Li2MgTi3Sb2Te3 [P63mc] was studied in r²SCAN, where its bulk modulus B equals 54 GPa.